First-principles data

HSE06-D3//r2SCAN+rVV10 gives WF6 adsorbed on amorphous Si3N4 with 4.3 F and 4.3 NH per nm² (coverage 0.86 per nm², reacted: split into WF5 (on N) and F (on Si), 1 W-F bond opened) (remark: not checked against measurements; one small patch, and a learned potential made the glass; the surface is metastable, as it has a lower form; other products may be lower) a reactive adsorption energy from the gas (negative if exothermic) of -1.06 eV.
RPBE//rev-vdW-DF2 predicts that the reaction Cu(P(CH3)3)(acac)* → Cu(acac)* + P(CH3)3* on Al-terminated θ-CuAl2(001) precovered with 15.9 Al per nm² (1.83 nm² cell, acac: acetylacetonate) (remark: the clean surface was searched harder than the layer; it binds differently on the clean surface; the clean surface's value is doubtful; the top lies below the separated reactants or products) has an energy of the transition state less that on the clean surface, both relative to the gas of 0.16 eV.
LAK on r2SCAN geometries gives BP (F-43m) with Ge on 3.12% of the P sites (1.3×10²¹ cm⁻³) (periodic array of neutral dopants, at the undoped r2SCAN lattice, no spin-orbit coupling) (remark: not checked against measurements) a Fermi level below the valence band edge (undoped host with as many holes in jellium) of 0.359 eV.
r²SCAN gives the Ti_Hf-Sc_Hf complex in baddeleyite-type HfO2 (charge -1, atom: Ti with 7 O at 1.83 to 2.34 Å, part of the defect) a Bader charge of Ti (ground state) of 2.30 e.
HSE06 predicts that Ca on Zr's site next to Ta on Zr's site in monoclinic ZrO2 [P21/c] (charge -2, spin 1/2, about C1 symmetry, nucleus: O with 1 Ta at 2.03 Å and 2 Zr at 2.08 to 2.14 Å, 2.03 Å from the atom with the most spin) has a net p spin on the atom (in its PAW sphere) of 0.001 electrons.
optB88-vdW//rev-vdW-DF2 predicts that the decomposition of surface-bound SiF(CH3)3 to surface-bound Si(CH3)3 and fluorine adatom on Pt(111) (remark: the same calculation in rev-vdW-DF2 missed its lab check) has an activation barrier from the adsorbed reactant of 1.42 eV and an energy of the transition state relative to the gas-phase reactant of 0.83 eV.
one-shot HSE06 on r2SCAN+rVV10 orbitals and geometries gives a freestanding ZrO2 membrane with (001) faces and 6 cation layers, derived from the monoclinic P21/c polymorph (2×1 cell, bare, 2 In_Zr + 1 V_O per 54 Å² cell, dopants in the second cation layer) (remark: not checked against measurements; the k-mesh can miss a band edge) an ionisation energy (face near the dopants) of 7.74 eV, an ionisation energy (far face) of 8.85 eV, an electron affinity (face near the dopants) of 3.11 eV, an electron affinity (far face) of 4.22 eV and a computed band gap (counting any surface states) of 4.63 eV.
r²SCAN gives the 84 O atoms in amorphous Ga-Zn oxide (Ga:Zn = 1:2) (defect-free, quenched sample 7) (remark: not checked against measurements; a learned potential made the glass) a mean initial-state O 1s binding-energy shift (of the 16 bonded to 2 Ga and 1 Zn, relative to the mean of all) of 0.05 eV, a mean initial-state O 1s binding-energy shift (of the 7 bonded to 2 Ga and 2 Zn, relative to the mean of all) of 0.53 eV, a mean initial-state O 1s binding-energy shift (of the 28 bonded to 1 Ga and 2 Zn, relative to the mean of all) of -0.27 eV, a mean initial-state O 1s binding-energy shift (of the 20 bonded to 1 Ga and 3 Zn, relative to the mean of all) of 0.30 eV, a mean initial-state O 1s binding-energy shift (of the 3 bonded to 3 Zn, relative to the mean of all) of -0.87 eV and a mean initial-state O 1s binding-energy shift (of the 9 bonded to 4 Zn, relative to the mean of all) of -0.07 eV.